Computed values

With PBEsol+D3(BJ), we obtain for CuInC2O6 (space group R-3, No. 148) (+1.5% biaxial strain in the (0001) plane) a volume per atom of 10.3 Å³ per atom.

With r2SCAN+D3(BJ), we obtain for nevskite (BiSe) (+1% biaxial strain in the (0001) plane) an out-of-plane strain normal to (0001) of -1.286 %.

With GGA-PBE, we obtain for SrPbPI (space group Pmm2) (on the lattice of BaPbPI) (remark: doubtful: the gap is so narrow that the bands may be crossed or inverted) a theoretical lowest direct band-gap energy E_dir of 0.996 eV.

With PBE+U, we obtain for Rb2MnVF8 (space group P2/c) a volume per atom of 16.3 Å³ per atom.

Calculations on a sheet of HfSeTe (+2.4% biaxial strain in its plane) with GGA-PBE yield a softest optical mode frequency at q = 0 (negative if unstable) of 71.55 1/cm.

Calculations on magnesium tin nitride (MgSnN2) (space group P3m1, No. 156) with GGA-PBE (remark: doubtful) yield a G_VRH of 56.61 GPa, a modulus of elasticity (Hill average) of 145.7 GPa, a c11 of 204.1 GPa, a c12 of 86.81 GPa, a c13 of 63.09 GPa and a c33 of 194.1 GPa.

With GGA-PBE, we obtain for the Ir-Rh-Cu compound IrRhCu6 (space group P-6m2, No. 187) (at 8 GPa) a volume per atom of 12.2 Å³ per atom.

With r²SCAN, we obtain for sodium molybdenum tungsten oxide (Na4MoWO8) (space group F-43m, No. 216) (+2.4% uniaxial strain along [110], other dimensions held) an avg. NN distance rNN of 1.955 Å, a shortest bond length from Mo to its first coordination sphere of 1.779 Å and a longest center-to-vertex distance in the Mo coordination polyhedron of 1.779 Å.

Calculations on TiSSe (space group P3m1, No. 156) (on the lattice of HfSSe) with rev-vdW-DF2 yield a c33 of 13.23 GPa, a c44 of 8.12 GPa and a Poisson's ratio (Voigt–Reuss–Hill average) of 0.107.

With GGA-PBE, we obtain for copper indium sulfide (CuInS2) (space group P3m1, No. 156) a ρ of 4.580 g/cm^3, an avg. NN distance rNN of 2.377 Å, a cell length a of 3.947 Å, a cell length c of 6.515 Å and an avg. NN distance at the S site (4 neighbors) of 2.443 Å. As measured, CuInS2 (tetragonal, I-42d) has a density of 4.73 g/cm³.

With GGA-PBE, we obtain for gallium aluminum phosphide (GaAlP2) (space group P-4m2, No. 115) (-1% biaxial strain in the (001) plane) an out-of-plane strain normal to (001) of 0.910 %.

With optB88-vdW, we obtain for NbPt3S6Se2 (space group P2/m, No. 10) (-3% biaxial strain in the (100) plane) (remark: doubtful) a mean density of states in a window of roughly ±0.4 eV centred on EF of 0.333 states/eV per atom and an E_strain of 16.17 meV atom⁻¹.

With GGA-PBEsol, we obtain for SnZn3Zr4O12 (space group Im-3) (on the lattice of SnZn3Ti4O12) an avg. NN distance rNN of 1.967 Å and an avg. NN distance at the Zr site (6 neighbors) of 2.006 Å.

With PBEsol+D3, we obtain for indium gallium sulfide (InGaS2) (space group R3m, No. 160) a heat of formation of -0.65 eV atom⁻¹.

Calculations on GaAl4BN6 (space group P3m1, No. 156) with SevenNet-0 (machine-learned potential) yield a softest optical mode frequency at q = 0 (negative if unstable) of 80.03 1/cm.

Calculations on aluminum gallium antimonide (AlGaSb2) (space group P-4m2, No. 115) with GGA-PBE (remark: without LO-TO splitting) yield an ω_max(Γ) of 315 1/cm.